We ran HSE06 hybrid DFT on W$_{2}$GaAlY$_{2}$O$_{12}$ (No. 147) and found that its calculated direct gap E$_{g}$,dir is 4.907 eV.
We ran rigid-ion Morse (force field) on ZnMgO$_{2}$ (No. 156) ((0001)-plane biaxial strain: +2%, cell clamped out of plane) and found that its E$_{strained}$ − E$_{unstrained}$ is 8.835 meV atom⁻¹ and its ⟨σ$_{∥}$⟩ (tension positive) is 5.705 GPa.